At the SevenNet-0 (machine-learned potential) level, Nb4Pd5Pt (Amm2) shows a mean atomic volume of 16.5 Å³ per atom.

According to DFT (PBEsol), orthorhombic Ag₇PdAl (Imm2, no. 44) has a mean atomic volume of 16.2 Å³ per atom.